First-principles data

YOI (P4/nmm)
functional: r²SCAN
E_f: -3.01 eV atom⁻¹